When a metal with a share of the trapped electrons at an O vacancy holding one H (charge -1; with two electrons trapped on metals) in InGaZnO₄ quenched into the amorphous state at 3 K ps⁻¹ is calculated with HSE06 ΔSCF on r2SCAN geometries (remark: not checked against measurements; a learned potential made the glass; without the cell's charged background, about 0.2 eV higher per unit of positive charge; most sites may ionize in a larger cell; most sites are probably less stable than at charge +1), the average Zn 2p chemical shift at 6 zinc sites from the mean zinc binding energy in the defect-free film is -0.20 eV, the lower end of the range of Zn 2p binding-energy shifts ΔE_b at 6 Zn sites (zero at the Zn mean of the film without defects) is -0.49 eV and the Zn 2p core-level shift (CLS) from the mean Zn 2p BE of the defect-free film, maximum across the 6 sites that are Zn is 0.03 eV.